With r2SCAN, we obtain for PrNiSn₃ in I4mm a volume of 23.9 Å³/atom.
Calculations on a neutral vacancy on the O sublattice in Nd₄CuAl₃O₁₂ in P1̄ with r2SCAN (remark: 4f moments left out) yield a change of the net moment by a vacancy of 0.00 μB.
With an optimally tuned hybrid (PBE-based), we obtain for MgHgGe₂P₄ in I4̄ a tuned share of exact exchange at short range of 21.6 % and a spread of the Wannier function that it's tuned on of 1.92 Å².
Calculations on Y₂C₂Te in C2/m with r2SCAN+rVV10 yield a formation energy of -0.95 eV/atom.
Calculations on the (10-17) surface of Sb7Te in R-3m with r2SCAN+rVV10 yield a surface energy of 0.31 J/m2.
Calculations on Pd₂Se in Pnma with r2SCAN yield a bulk modulus of 110 GPa.
Calculations on Li₂CuI₃ in Cmc2₁ with r2SCAN yield a magnetic moment of 0.00 μB/atom.
Calculations on Zr₂₃O₄N₂₈ in C2/m with r2SCAN yield a density of 5.59 g/cm³, an energy above competing phases of 80 meV/atom and a cohesive energy of 6.96 eV/atom.
With r2SCAN, we obtain for CeTbSe₃ in Fddd a density of 5.68 g/cm³ and an energy above competing phases of 44 meV/atom.
Calculations on the (001) surface of bismuth disulfide in Cmc2₁ with r2SCAN+rVV10 yield a surface energy of 0.30 J/m2.
With r2SCAN, we obtain for SrSc₃₄O₃N₃₂ in I4/m a density of 4.36 g/cm³, a cohesive energy of 6.55 eV/atom and a states at Fermi level of 0.083 per eV per atom.
Calculations on the (11̄0) surface of ordered W₀.₅Mo₀.₅O₃ in P1̄ with r2SCAN+U+rVV10 yield a surface energy of 0.67 J/m2.
Calculations on lithium dichromate in P1̄ with r2SCAN+rVV10 yield a density of 2.82 g/cm³ and a cohesive energy of 4.78 eV/atom.
With r2SCAN+rVV10, we obtain for Mg₃In₂Sn₃As₈ in P4̄2m a shear modulus of 25 GPa and a Young's modulus of 65 GPa.
With r2SCAN, we obtain for Ca3AsN in Pnma a magnetic moment of 0.00 μB/atom.
Calculations on Fe4GaTe in P-62m with r2SCAN yield a mean surface energy of the equilibrium shape of 0.79 J/m², a share of the equilibrium shape on its main form of face of 70 %, a flatness of the equilibrium shape of 1, an elongation of the equilibrium shape of 1.79, a sphericity of the equilibrium shape of 0.87 and a formation energy of a 5 nm particle of 0.168 eV per atom.
Calculations on Ba₂Sc₂O₅ in P4/mmm with r2SCAN yield a bulk modulus of 116 GPa.
Calculations on CdP₂O₆N₂H₆ in P3̄ with HSE06 yield a computed band gap of 5.93 eV.
With r2SCAN+rVV10, we obtain for BaLu₂S₄ in Pnma a formation energy of -2.46 eV/atom.
With r2SCAN, we obtain for ordered Hf₀.₅Zr₀.₅O₂ in P2₁2₁2₁ a formation energy of -3.76 eV/atom.
With r2SCAN+rVV10, we obtain for Mg₄(CN₂)₃Cl₂ in P3̄m1 a barrier to sliding of 0.84 meV/Å².
Calculations on RuIrF₆ in R3̄ with r2SCAN yield a computed band gap of 0.68 eV.
With r2SCAN, we obtain for CaGe2O5 in Pbca a shear modulus of 60 GPa and a Young's modulus of 155 GPa.
Calculations on Nb₁₁WB₁₂ in Amm2 with r2SCAN yield a volume of 11.3 Å³/atom.